{"formula": "tetragonal SrLaRh2N2", "sg": "P-4m2", "xc": "r2SCAN+SOC", "electronic density of states near the Fermi level (within about 0.2 eV) [states/eV per atom]": 0.330}
{"formula": "Zr2CuAl", "sg": "Pmmm", "xc": "MS-B86bl", "electronic density of states near the Fermi level (within about 0.2 eV) [states/eV per atom]": 0.759, "mean Fermi velocity ⟨v_F⟩ [10⁵ m/s]": 4.165}
{"formula": "hexagonal Ti3Co2Ir3", "sg": "P-62m", "case": "-3.6% axial strain in the [0001] direction", "xc": "MS-PBEl", "electronic density of states near the Fermi level (within about 0.2 eV) [states/eV per atom]": 1.007}
{"formula": "Mg2Rh3In", "sg": "Cmmm", "case": "-2.25% uniaxial strain along [100]", "xc": "HSE12s", "electronic density of states near the Fermi level (within about 0.2 eV) [states/eV per atom]": 0.315, "elastic strain energy [meV per atom]": 4.662, "stress along the uniaxial loading direction (positive for tension) [GPa]": -4.514}
{"formula": "orthorhombic nickel digermanide", "sg": "Pnnm", "xc": "r2SCAN+rVV10", "electronic density of states near the Fermi level (within about 0.2 eV) [states/eV per atom]": 0.349}
{"formula": "tetragonal NbMoPd", "sg": "P4/nmm", "case": "(001) plane strained biaxially by +1%", "xc": "r2SCAN", "electronic density of states near the Fermi level (within about 0.2 eV) [states/eV per atom]": 0.644, "elastic strain energy [meV per atom]": 3.397, "average in-plane stress (tensile positive) [GPa]": 3.320}
{"formula": "cubic IrPdCuGa", "sg": "F-43m", "case": "(001) plane strained biaxially by +1%", "xc": "rev-vdW-DF2", "electronic density of states near the Fermi level (within about 0.2 eV) [states/eV per atom]": 0.342, "mean Fermi velocity ⟨v_F⟩ [10⁵ m/s]": 5.749, "elastic strain energy [meV per atom]": 1.469, "average in-plane stress (tensile positive) [GPa]": 1.693}
{"formula": "Sc2ZrCu3", "sg": "P4/mmm", "xc": "r2SCAN", "electronic density of states near the Fermi level (within about 0.2 eV) [states/eV per atom]": 0.883, "intraband plasma frequency ω_p (isotropic average) [eV]": 4.491, "Drude plasma frequency for light polarized in the basal plane [eV]": 4.648, "intraband plasma energy for polarisation parallel to the c axis [eV]": 4.159, "directionally averaged resistivity–mean free path product [10⁻¹⁶ Ω m²]": 9.864, "ρλ figure of merit for basal-plane transport [10⁻¹⁶ Ω m²]": 9.390}
{"formula": "cubic ScZrRhCu", "sg": "F-43m", "xc": "LDA+SOC", "electronic density of states near the Fermi level (within about 0.2 eV) [states/eV per atom]": 0.778, "mean Fermi velocity ⟨v_F⟩ [10⁵ m/s]": 3.739}
{"formula": "orthorhombic Ba2Zn2Al", "sg": "Immm", "case": "in the unit cell of Sr2Zn2Al", "xc": "PBEsol", "electronic density of states near the Fermi level (within about 0.2 eV) [states/eV per atom]": 0.749}
{"formula": "hexagonal HfRhP", "sg": "P-62m", "xc": "vdW-DF3-opt1", "electronic density of states near the Fermi level (within about 0.2 eV) [states/eV per atom]": 0.405}
{"formula": "hexagonal Pd5Zn", "sg": "P-62m", "xc": "WC", "electronic density of states near the Fermi level (within about 0.2 eV) [states/eV per atom]": 1.447}
{"formula": "tetragonal NiCuSn", "sg": "I4/mmm", "case": "in the unit cell of AgCuSn", "xc": "LDA (VWN)", "electronic density of states near the Fermi level (within about 0.2 eV) [states/eV per atom]": 0.703}
{"formula": "orthorhombic TaVAu6", "sg": "Cmmm", "xc": "HSEsol", "electronic density of states near the Fermi level (within about 0.2 eV) [states/eV per atom]": 0.285, "spin polarization near the Fermi level [%]": 29.57, "maximum atom-resolved spin moment [μ_B]": 2.584}
{"formula": "trigonal Al3AsSb2", "sg": "P-3m1", "xc": "HSE06", "electronic density of states near the Fermi level (within about 0.2 eV) [states/eV per atom]": 0.334}
{"formula": "ScZrRuCo", "sg": "P4mm", "xc": "HSE06", "electronic density of states near the Fermi level (within about 0.2 eV) [states/eV per atom]": 0.304, "mean Fermi velocity ⟨v_F⟩ [10⁵ m/s]": 4.308, "Hill shear modulus [GPa]": 81.90, "Young's modulus (Voigt–Reuss–Hill average) [GPa]": 209.3, "second-order elastic constant C11 [GPa]": 279.8, "second-order elastic constant C12 [GPa]": 132.8}
{"formula": "orthorhombic tantalum monohydride", "sg": "Cccm", "xc": "r2SCAN", "electronic density of states near the Fermi level (within about 0.2 eV) [states/eV per atom]": 0.216, "mean Fermi velocity ⟨v_F⟩ [10⁵ m/s]": 6.935, "intraband plasma frequency ω_p (isotropic average) [eV]": 5.884, "directionally averaged resistivity–mean free path product [10⁻¹⁶ Ω m²]": 12.21}
{"formula": "Ti3Mg2", "sg": "R-3m", "case": "-2.4% biaxial strain in the (0001) plane, other dimensions held", "xc": "r2SCAN+D3(BJ)", "electronic density of states near the Fermi level (within about 0.2 eV) [states/eV per atom]": 0.951, "spin polarization near the Fermi level [%]": -5.19, "maximum atom-resolved spin moment [μ_B]": 0.974, "elastic strain energy [meV per atom]": 13.51, "average in-plane stress (tensile positive) [GPa]": -5.236}
{"formula": "orthorhombic Ru4NiPdAl4", "sg": "Amm2", "case": "-1% axial strain in the [001] direction", "xc": "rev-vdW-DF2", "electronic density of states near the Fermi level (within about 0.2 eV) [states/eV per atom]": 1.062}
{"formula": "tetragonal Ti4CuAg", "sg": "P4/mmm", "xc": "HISS", "electronic density of states near the Fermi level (within about 0.2 eV) [states/eV per atom]": 0.327}
{"formula": "Sc4S", "sg": "R-3m", "xc": "r2SCAN+SOC", "electronic density of states near the Fermi level (within about 0.2 eV) [states/eV per atom]": 1.237}
{"formula": "orthorhombic Ba2Bi3", "sg": "Immm", "case": "(001) plane strained biaxially by +1%", "xc": "r2SCAN+D3(BJ)", "electronic density of states near the Fermi level (within about 0.2 eV) [states/eV per atom]": 0.439, "elastic strain energy [meV per atom]": 1.998, "average in-plane stress (tensile positive) [GPa]": 0.830}
{"formula": "VZrCN", "sg": "R-3m", "xc": "HSE06", "electronic density of states near the Fermi level (within about 0.2 eV) [states/eV per atom]": 0.340}
{"formula": "tetragonal HfNb2Mo3", "sg": "P4/mmm", "xc": "HISS", "electronic density of states near the Fermi level (within about 0.2 eV) [states/eV per atom]": 0.904}
{"formula": "monoclinic Ca2HfZrSbP3", "sg": "Pm", "case": "P = 1 GPa", "xc": "r2SCAN+rVV10", "electronic density of states near the Fermi level (within about 0.2 eV) [states/eV per atom]": 0.143}
{"formula": "tetragonal Mn2FeZn", "sg": "P4/mmm", "xc": "LDA", "electronic density of states near the Fermi level (within about 0.2 eV) [states/eV per atom]": 0.973, "mean Fermi velocity ⟨v_F⟩ [10⁵ m/s]": 2.408, "spin polarization near the Fermi level [%]": 21.69, "maximum atom-resolved spin moment [μ_B]": 1.989}
{"formula": "trigonal WVS3Se", "sg": "P3m1", "case": "(0001) plane strained biaxially by +1.5%", "xc": "MS2", "electronic density of states near the Fermi level (within about 0.2 eV) [states/eV per atom]": 0.239, "spin polarization near the Fermi level [%]": -36.02, "maximum atom-resolved spin moment [μ_B]": 1.019}
{"formula": "tetragonal LaRhAl4Si2", "sg": "P4/mmm", "xc": "mBEEF", "electronic density of states near the Fermi level (within about 0.2 eV) [states/eV per atom]": 0.289}
{"formula": "Mo2Al", "sg": "Fmmm", "xc": "N12", "electronic density of states near the Fermi level (within about 0.2 eV) [states/eV per atom]": 0.657, "mean Fermi velocity ⟨v_F⟩ [10⁵ m/s]": 5.261, "intraband plasma frequency ω_p (isotropic average) [eV]": 6.056, "directionally averaged resistivity–mean free path product [10⁻¹⁶ Ω m²]": 8.185}
{"formula": "rhombohedral NbMo2C2", "sg": "R-3m", "xc": "HSE06", "electronic density of states near the Fermi level (within about 0.2 eV) [states/eV per atom]": 0.377}
{"formula": "monoclinic GeSi3", "sg": "Cc", "case": "-3% axial strain in the [100] direction", "xc": "r2SCAN", "electronic density of states near the Fermi level (within about 0.2 eV) [states/eV per atom]": 0.090, "elastic strain energy [meV per atom]": 8.996, "stress along the uniaxial loading direction (positive for tension) [GPa]": -5.061}
{"formula": "rhombohedral V2Ag2C", "sg": "R-3m", "xc": "r2SCAN", "electronic density of states near the Fermi level (within about 0.2 eV) [states/eV per atom]": 0.696, "intraband plasma frequency ω_p (isotropic average) [eV]": 3.928, "Drude plasma frequency for light polarized in the basal plane [eV]": 4.212, "intraband plasma energy for polarisation parallel to the c axis [eV]": 3.286, "directionally averaged resistivity–mean free path product [10⁻¹⁶ Ω m²]": 11.54, "ρλ figure of merit for basal-plane transport [10⁻¹⁶ Ω m²]": 10.22}